Calculated properties

formula, case, theory, remark, result
"aminated monoclinic HfO2(001), with 3.8 bridging NH2 and 3.8 bridging OH per nm²", "reaction [C6H6N]* + MoO2Cl2 → Cl* + [C6H6N]MoO2Cl at a full inhibitor layer of aniline (bound by aniline + NH2* → C6H6N* + NH3; 3.8 per nm²), 1.06 nm² cell", r2SCAN+rVV10, an unconfirmed saddle; the slab has a lower form, d(Mo–N) of the reacting pair at the TS 2.61 Å; d(Cl–Hf) of the reacting pair at the TS 4.51 Å; d(Mo–Cl) of the reacting pair at the TS 2.37 Å; d(N–Hf) of the reacting pair at the TS 2.33 Å
bare TiN(100), "reaction CoCp2 → Co(C5H5)* + C5H5* (CoCp2 = bis(cyclopentadienyl)cobalt), 1.16 nm² cell", r2SCAN+rVV10, not checked against measurements; a structure isn't fully relaxed, "reaction energy with the products still adsorbed and the surface annealed, referenced to the separated reactants -2.70 eV"
methylated amorphous SiO2 with 2.8 Si-CH3/nm² and 1.4 OH/nm² (model of SiOCH), "reaction [C9H17N2]* + Ru(tmm)(CO)3 → [C9H17N2]Ru(tmm)(CO)2* + CO (Ru(tmm)(CO)3 = tricarbonyl(trimethylenemethane)ruthenium) at a full inhibitor layer of 1,3-diisopropylimidazol-2-ylidene (bound by IiPr + H* → C9H17N2*; 0.7 per nm²), 1.45 nm² supercell", HSE06-D3(BJ)//r2SCAN+rVV10, "not checked against measurements; a product has no bond to the surface, and might desorb; one patch of a glass that a learned potential made; the slab may have a lower form", ΔEr for forming the adsorbed products from the non-interacting reactants 1.67 eV